{"compound": "Ti6AgGa", "space_group": "P-6m2", "method": "PBEsol", "shear modulus (Hill average) [GPa]": 43.99, "Young's modulus (Hill average) [GPa]": 118.2, "elastic constant C11 [GPa]": 185.1, "elastic constant C12 [GPa]": 114.6, "elastic constant C13 [GPa]": 79.27, "elastic constant C33 [GPa]": 221.6}
{"compound": "Ta4ZnAlN2", "space_group": "P-6m2", "method": "HSE06", "formation energy [eV per atom]": -0.65}
{"compound": "LaNiAs (lanthanum nickel arsenide)", "space_group": "P6_3/mmc", "method": "r2SCAN", "remark": "without LO-TO splitting", "highest zone-center phonon [cm⁻¹]": 225}
{"compound": "LiSr2AgO4 (lithium strontium silver oxide)", "space_group": "P4/mmm", "system": "under uniaxial strain of -3% in the [001] direction", "method": "HSEsol", "volume [Å³ per atom]": 13.1}
{"compound": "HfTa2V3C6 (hafnium tantalum vanadium carbide)", "space_group": "P4mm", "method": "SCAN", "calculated band gap [eV]": 0.00}
{"compound": "AgBr3", "space_group": "R-3m", "method": "GFN1-xTB (tight binding)", "lowest optical phonon at the zone centre (negative if imaginary) [cm⁻¹]": 60.16}
{"compound": "AuCuSn intermetallic", "space_group": "I4/mmm", "method": "LDA (VWN)", "calculated band gap [eV]": 0.00}
{"compound": "NaMgAs", "space_group": "P-6m2", "method": "TASK", "calculated smallest direct gap [eV]": 2.170}
{"compound": "MgCd3Te4 (magnesium cadmium telluride)", "space_group": "Pmm2", "system": "[001], [010] shear strain component = +3.6%", "method": "PBEsol", "remark": "without LO-TO splitting", "highest zone-center phonon [cm⁻¹]": 251}
{"compound": "AlTaW4 intermetallic", "space_group": "Cmmm", "method": "EAM (force field)", "lowest optical phonon at the zone centre (negative if imaginary) [cm⁻¹]": 109.9}
{"compound": "CsBrI2", "space_group": "R-3m", "method": "PET-MAD-S 1.6 (machine-learned potential)", "remark": "without LO-TO splitting", "highest zone-center phonon [cm⁻¹]": 132}
{"compound": "SrNiSn3 intermetallic", "space_group": "I4mm", "method": "MS-B86bl", "formation energy [eV per atom]": -0.48}
{"compound": "Cu2SnTe3 (copper tin telluride)", "space_group": "Imm2", "system": "+0.8% (001) biaxial strain", "method": "HSE12s", "remark": "doubtful", "calculated smallest direct gap [eV]": 0.383}
{"compound": "HfTiCN", "space_group": "Pmn2_1", "method": "r2SCAN", "formation energy [eV per atom]": -1.14}
{"compound": "Ba4AsSe2Br", "space_group": "P2/m", "method": "HSE06", "formation energy [eV per atom]": -2.03}
{"compound": "Pb2Si3Ge5", "space_group": "R3m", "method": "PET-OMat-S (machine-learned potential)", "bulk modulus [GPa]": 49}